CoTi2Si2 (P4/mbm)
functional: HSE06
density of states within about 0.4 eV of the Fermi level: 0.297 states/eV per atom

Ti3Co4Cu intermetallic (R-3m), neutral antisite copper on the titanium sublattice (8-fold site), 32-atom cell
functional: LDA
density of states within about 0.4 eV of the Fermi level: 0.678 states/eV per atom

cubic PdSe2, substitutional niobium on the palladium site, 1 in 8
functional: r²SCAN+SOC
density of states within about 0.4 eV of the Fermi level: 0.598 states/eV per atom

CaSc2In9 (P4/mmm), neutral Ca interstitial, 24-atom cell
functional: HSE06
density of states within about 0.4 eV of the Fermi level: 0.376 states/eV per atom

strontium platinum palladium silicide Sr2Pt3PdSi4 (P-4m2)
functional: r²SCAN
density of states within about 0.4 eV of the Fermi level: 0.436 states/eV per atom

Ba2Sr3InGa5 intermetallic (P-6m2), neutral vacant barium site, 33-atom cell
functional: r²SCAN+SOC
density of states within about 0.4 eV of the Fermi level: 0.614 states/eV per atom

Y3Ru3Ga8 intermetallic (C2/m)
functional: HSE06
density of states within about 0.4 eV of the Fermi level: 0.393 states/eV per atom

RuPt4Cu2Al intermetallic (P4/mmm), neutral vacant copper site (next to 8 Pt and 4 Ru), 32-atom cell
functional: PBEsol
density of states within about 0.4 eV of the Fermi level: 0.941 states/eV per atom

ordered LaPd2Ge1.5Si0.5 (P-4m2), neutral vacant germanium site (5-fold site), 30-atom cell
functional: r²SCAN+SOC
density of states within about 0.4 eV of the Fermi level: 0.514 states/eV per atom

A15 Mo3Sn (Pm-3n)
functional: rev-vdW-DF2
density of states within about 0.4 eV of the Fermi level: 0.569 states/eV per atom

IrRh intermetallic (P4/mmm), neutral boron interstitial, 32-atom cell
functional: PBEsol
density of states within about 0.4 eV of the Fermi level: 1.121 states/eV per atom

tungsten phosphide WP (P-6m2)
functional: rSCAN
density of states within about 0.4 eV of the Fermi level: 0.383 states/eV per atom

Pt8Cu intermetallic (I4/mmm), substitutional nickel on the platinum site (next to 2 Cu and 10 Pt), 12.5% Ni
functional: MS1
density of states within about 0.4 eV of the Fermi level: 1.037 states/eV per atom
spin polarisation near the Fermi level: -10.58 %
largest spin moment on one atom: 1.152 μB

YbCu4Al8 (Immm)
functional: HSE06
density of states within about 0.4 eV of the Fermi level: 0.195 states/eV per atom

Ta2W6NbMo (Amm2)
functional: WC
density of states within about 0.4 eV of the Fermi level: 0.478 states/eV per atom

NdBi2O4I (P4/mmm)
functional: HSE06
density of states within about 0.4 eV of the Fermi level: 0.000 states/eV per atom
largest spin moment on one atom: 2.924 μB

Sr4Zn intermetallic (I4/mmm)
functional: WC
density of states within about 0.4 eV of the Fermi level: 0.881 states/eV per atom

Ti5Ta intermetallic (P2/m)
functional: TPSS
density of states within about 0.4 eV of the Fermi level: 1.597 states/eV per atom

Fe3Co2PtNi6 intermetallic (Pmm2), neutral antisite iron on the platinum sublattice, 48-atom cell
functional: r²SCAN
density of states within about 0.4 eV of the Fermi level: 0.551 states/eV per atom
spin polarisation near the Fermi level: -50.73 %
net spin moment of the cell: 71.57 μB
largest spin moment on one atom: 3.196 μB

TaMo3Se7Te (P3m1), neutral antisite tellurium on the molybdenum sublattice (site 2 of 3), 36-atom cell
functional: r²SCAN+SOC
density of states within about 0.4 eV of the Fermi level: 0.289 states/eV per atom

yttrium platinum copper germanide Y2Pt4CuGe3 (P-4m2), neutral vacant platinum site (site 2 of 3), 30-atom cell
functional: r²SCAN
density of states within about 0.4 eV of the Fermi level: 0.491 states/eV per atom

V2WSiGe5 (P1)
functional: LDA
density of states within about 0.4 eV of the Fermi level: 0.455 states/eV per atom

Hf2Mn3Ga intermetallic (P63/mmc), substitutional lead on the gallium site, 1 in 6
functional: r²SCAN
density of states within about 0.4 eV of the Fermi level: 0.861 states/eV per atom

Y3Ru2Ni (P4/mmm), neutral Y vacancy (14-fold site), 24-atom cell
functional: r²SCAN+rVV10
density of states within about 0.4 eV of the Fermi level: 0.762 states/eV per atom

Mg2ScAu4Al intermetallic (R-3m), neutral vacant scandium site, 32-atom cell
functional: r²SCAN+SOC
density of states within about 0.4 eV of the Fermi level: 0.358 states/eV per atom

CaAuBi2 intermetallic (P4/nmm), neutral oxygen interstitial, 32-atom cell
functional: HSE06
density of states within about 0.4 eV of the Fermi level: 0.424 states/eV per atom

Pd6Ag2Cu3 intermetallic (R-3m), substitutional platinum on the palladium site (next to 6 Cu and 6 Pd), 16.7% Pt
functional: MS-PBEl
density of states within about 0.4 eV of the Fermi level: 0.775 states/eV per atom

ZrTiAs2 (R3m), neutral Ti vacancy, 28-atom cell
functional: PBEsol
density of states within about 0.4 eV of the Fermi level: 0.436 states/eV per atom

titanium platinum nickel silicide Ti6PtNiSi8 (Pm), neutral vacant titanium site (site 3 of 6), 32-atom cell
functional: LDA
density of states within about 0.4 eV of the Fermi level: 0.627 states/eV per atom

D022 TiAl3 (I4/mmm), substitutional molybdenum on the aluminum site (site 2 of 2), 1 in 27
functional: PBEsol
density of states within about 0.4 eV of the Fermi level: 0.502 states/eV per atom

Ta4MoCr intermetallic (P4/mmm)
functional: HSE06
density of states within about 0.4 eV of the Fermi level: 0.847 states/eV per atom

NbIr intermetallic (Pmma), substitutional copper on the niobium site (site 2 of 2), 1 in 12
functional: LDA
density of states within about 0.4 eV of the Fermi level: 0.786 states/eV per atom